With MS-PBEl, we obtain for 3R-tantalum disulphide (No. 160) (+2% biaxial strain in the (0001) plane, other dimensions held) an electronic density of states near the Fermi level (within about 0.2 eV) of 0.803 states/eV per atom and a Fermi velocity averaged over the Fermi surface of 2.503 10⁵ m/s. With DFT (LDA), we obtain for hexagonal ScMoSnN (No. 187) an electronic density of states near the Fermi level (within about 0.2 eV) of 0.415 states/eV per atom. Calculations on θ-tantalum(III) nitride (No. 187) (+1.5% biaxial strain in the (10-10) plane, other dimensions held) with hybrid DFT (HSE06) yield an electronic density of states near the Fermi level (within about 0.2 eV) of 0.015 states/eV per atom, a strain energy per atom of 13.80 meV atom⁻¹ and an average in-plane normal stress (+ tensile, − compressive) of 13.31 GPa. Calculations on orthorhombic VWRhPt (No. 47) (+3% shear strain between [100] and [001]) with GAM yield an electronic density of states near the Fermi level (within about 0.2 eV) of 0.595 states/eV per atom, a Fermi velocity averaged over the Fermi surface of 5.191 10⁵ m/s, a strain energy per atom of 8.443 meV atom⁻¹ and a shear stress σs of 6.226 GPa. Calculations on cubic BaCa2Mg (No. 225) with DFT (r2SCAN) yield an electronic density of states near the Fermi level (within about 0.2 eV) of 0.643 states/eV per atom, an orientationally averaged unscreened plasma frequency of 2.344 eV and a directionally averaged resistivity–mean free path product of 40.86 10⁻¹⁶ Ω m². Calculations on Pd5Sn (R32) with hybrid DFT (HSE06) yield an electronic density of states near the Fermi level (within about 0.2 eV) of 0.414 states/eV per atom, an arithmetic mean of the Voigt and Reuss shear moduli of 43.72 GPa, a Hill Young's modulus EH of 120.6 GPa, a c11 of 237.2 GPa, a c12 of 154.4 GPa and a c13 of 112.2 GPa. Calculations on trigonal TiVCSi (No. 164) with HISS yield an electronic density of states near the Fermi level (within about 0.2 eV) of 0.309 states/eV per atom. Calculations on hexagonal TaRu5 (No. 189) with AM05 yield an electronic density of states near the Fermi level (within about 0.2 eV) of 1.028 states/eV per atom. Calculations on hexagonal WCoP (No. 189) with DFT (LDA) yield an electronic density of states near the Fermi level (within about 0.2 eV) of 0.645 states/eV per atom. Calculations on trigonal SiGe4C (No. 156) (at 3 GPa) with vdW-DF3-opt2 yield an electronic density of states near the Fermi level (within about 0.2 eV) of 0.090 states/eV per atom. Calculations on tetragonal Pd2CuAl4 (No. 123) with OFR2 yield an electronic density of states near the Fermi level (within about 0.2 eV) of 0.285 states/eV per atom. With hybrid DFT (HSE06), we obtain for orthorhombic Cr4N (No. 65) (remark: doubtful: it relaxed to a cell whose proportions differ from the given one's by over 8%) an electronic density of states near the Fermi level (within about 0.2 eV) of 0.665 states/eV per atom. Calculations on rhombohedral Y2Ga2Se (No. 166) with DFT-PBEsol (remark: doubtful: the average over energy may be far from the value at the Fermi level itself, and can even change the other way) yield an electronic density of states near the Fermi level (within about 0.2 eV) of 0.247 states/eV per atom. Calculations on hexagonal boron monophosphide (No. 194) with GFN1-xTB (tight binding) (remark: doubtful: it relaxed to a cell whose proportions differ from the given one's by over 8%) yield an electronic density of states near the Fermi level (within about 0.2 eV) of 0.452 states/eV per atom, a Fermi velocity averaged over the Fermi surface of 8.218 10⁵ m/s and an E − EZB of 1081 meV atom⁻¹. Calculations on hexagonal V2CGa (No. 194) with DFT-PBEsol yield an electronic density of states near the Fermi level (within about 0.2 eV) of 0.559 states/eV per atom. Calculations on HfNbAsP (P-6m2) (on the lattice of HfZrAsP) with DFT (r2SCAN) yield an electronic density of states near the Fermi level (within about 0.2 eV) of 0.461 states/eV per atom. With r2SCAN-L, we obtain for rhombohedral AlZn3 (No. 166) (+1.5% biaxial strain in the (0001) plane) an electronic density of states near the Fermi level (within about 0.2 eV) of 0.289 states/eV per atom and a Fermi velocity averaged over the Fermi surface of 13.62 10⁵ m/s. Calculations on Mo2GaC MAX phase (No. 194) (+2% uniaxial strain along [1-100]) with LAK yield an electronic density of states near the Fermi level (within about 0.2 eV) of 0.518 states/eV per atom. With DFT (LDA), we obtain for orthorhombic Zr2CuAl (No. 47) an electronic density of states near the Fermi level (within about 0.2 eV) of 0.764 states/eV per atom and a Fermi velocity averaged over the Fermi surface of 4.294 10⁵ m/s. Calculations on cubic ScMnCuPt (No. 216) with DFT-PBEsol yield an electronic density of states near the Fermi level (within about 0.2 eV) of 0.642 states/eV per atom, a Fermi velocity averaged over the Fermi surface of 4.888 10⁵ m/s, a degree of spin polarisation around EF of -13.08 %, an arithmetic mean of the Voigt and Reuss shear moduli of 29.34 GPa, a Hill Young's modulus EH of 82.17 GPa and a c11 of 148.0 GPa. With DFT (LDA), we obtain for cubic Co3Si (No. 221) an electronic density of states near the Fermi level (within about 0.2 eV) of 1.437 states/eV per atom, a Fermi velocity averaged over the Fermi surface of 1.935 10⁵ m/s, a degree of spin polarisation around EF of -18.81 % and a largest atomic spin magnetic moment of 0.226 μB. With DFT (LDA), we obtain for hexagonal Ti6AuAs2 (No. 189) an electronic density of states near the Fermi level (within about 0.2 eV) of 0.703 states/eV per atom. Calculations on tetragonal Ta3Cu2 (No. 139) with hybrid DFT (HSE06) yield an electronic density of states near the Fermi level (within about 0.2 eV) of 0.432 states/eV per atom. Calculations on hexagonal ZnNi2In (No. 194) with WC yield an electronic density of states near the Fermi level (within about 0.2 eV) of 0.569 states/eV per atom. Calculations on orthorhombic Ir3PtAl4 (No. 47) with hybrid DFT (HSE06) yield an electronic density of states near the Fermi level (within about 0.2 eV) of 0.175 states/eV per atom. With PBEsol+SOC, we obtain for orthorhombic MnPd2PtO6 (No. 65) (-0.75% biaxial strain in the (001) plane) an electronic density of states near the Fermi level (within about 0.2 eV) of 0.399 states/eV per atom, a largest atomic spin magnetic moment of 4.078 μB and a magnitude of the largest atomic orbital magnetic moment of 0.016 μB. With optB88-vdW, we obtain for hexagonal molybdenum monophosphide (+2.4% shear strain between [11-20] and [0001]) an electronic density of states near the Fermi level (within about 0.2 eV) of 0.414 states/eV per atom, a Fermi velocity averaged over the Fermi surface of 5.890 10⁵ m/s, a strain energy per atom of 4.084 meV atom⁻¹ and a shear stress σs of 3.702 GPa. With r2SCAN+D3(BJ)-ATM, we obtain for tetragonal Lu3Zn2Ga (No. 123) an electronic density of states near the Fermi level (within about 0.2 eV) of 0.624 states/eV per atom. With DFT (LDA), we obtain for PtZn2Cu (Cmmm) an electronic density of states near the Fermi level (within about 0.2 eV) of 0.292 states/eV per atom and a Fermi velocity averaged over the Fermi surface of 8.347 10⁵ m/s. Calculations on L21 HfNi2Ga with hybrid DFT (HSE06) yield an electronic density of states near the Fermi level (within about 0.2 eV) of 0.506 states/eV per atom and a Fermi velocity averaged over the Fermi surface of 4.408 10⁵ m/s. Calculations on AgSn2 (Fm-3m) with PBEsol+D3(BJ) (remark: doubtful) yield an electronic density of states near the Fermi level (within about 0.2 eV) of 0.497 states/eV per atom and a Fermi velocity averaged over the Fermi surface of 10.64 10⁵ m/s. Calculations on tetragonal Ta2Ti2GeSi (No. 99) with r2SCAN-L yield an electronic density of states near the Fermi level (within about 0.2 eV) of 0.565 states/eV per atom.